DFT results

[HSE] InGa2B2N5 (P1): calculated VBM–CBM gap = 3.3 eV
[HISS] YAgSe2 (P-3m1), (10-10) surface, 13.9 Å film: calculated VBM–CBM gap = 2.2 eV